First-principles data

We ran B3LYP-D4/C-PCM with 12 explicit outer waters on Hf(C2H2O3)(H2O)6²⁺ (aq) (dodecahedral, singlet, ligand bound by 1 alcohol O and 1 carboxyl O; ligand, in any protonation state: glycolate) and found that its mean bond length from Hf to the ligand's alcohol O is 2.050 Å, its mean bond length from Hf to the ligand's carboxyl O is 2.189 Å, its mean bond length from Hf to water is 2.269 Å, its number of hydrogen bonds donated to the outer waters is 10 and its number of hydrogen bonds accepted from the outer waters is 4.